| formula | space group | case | functional | result |
|---|---|---|---|---|
| InSb₂S₄F | - | As atom occupying a Sb lattice site (5-fold site) in a sheet, 1 in every 8 substituted | HSE06 hybrid DFT | theoretical largest spacing between adjacent energy levels near the Fermi level 2.576 eV; theoretical energy separation between the highest filled and lowest empty states 2.576 eV |
| Ta₂O₅ (tantalum(V) oxide) | Cmmm | Zr atom occupying a Ta lattice site, 1 in every 8 substituted | r2SCAN meta-GGA | energy of substitution 0.93 eV |